{"formula": "adatom of W on the S face of free-standing Janus 2H-WSSe monolayer", "xc": "r2SCAN+rVV10", "remark": "the same atoms are lower as another defect; such values missed their lab check", "transition level above valence band (-1/-2) [eV]": 2.35, "transition level below conduction band (-1/-2) [eV]": -0.50, "transition level relative to the vacuum level (-1/-2) [eV]": -3.31}